Computed values

Task: estimate the PBEsol result for In₄Ga₂P₃Sb₃ (space group #8) ((001) plane strained biaxially by -1.6%).
Answer: energy relative to the unstrained cell 4.243 meV/atom and mean in-plane stress, positive in tension -1.519 GPa

Task: estimate the SevenNet-0 (machine-learned potential) result for δ2-MoN ((0001) plane strained biaxially by +1.5%).
Answer: energy relative to the unstrained cell 7.930 meV/atom and mean in-plane stress, positive in tension 8.315 GPa

Q: What does PBE give for Hf₂CN (space group #123) ((100) plane strained biaxially by +3%) (remark: doubtful)?
A: The energy relative to the unstrained cell is 35.96 meV/atom.

Q: What does PBEsol give for rutile (TiO₂) ((110) plane strained biaxially by -3%)?
A: The energy relative to the unstrained cell is 39.06 meV/atom and the mean in-plane stress, positive in tension is -21.50 GPa.

Task: estimate the PBEsol result for M'-YTaO₄ ((001) plane strained biaxially by -2.25%).
Answer: energy relative to the unstrained cell 11.98 meV/atom and mean in-plane stress, positive in tension -7.016 GPa

Q: What does PET-OMat-S (machine-learned potential) give for GeC₃Si₆ (space group #8) ((001) plane strained biaxially by +1%)?
A: The energy relative to the unstrained cell is 2.081 meV/atom and the mean in-plane stress, positive in tension is 2.278 GPa.

Q: What does PBE give for Au2In (space group Amm2) (-1.5% biaxial strain in the (001) plane) (remark: doubtful)?
A: The energy relative to the unstrained cell is 2.665 meV/atom.

Q: What does PBE give for 4H-Ge (space group #194) ((0001) plane strained biaxially by -4.5%)?
A: The energy relative to the unstrained cell is 50.60 meV/atom and the mean in-plane stress, positive in tension is -8.152 GPa.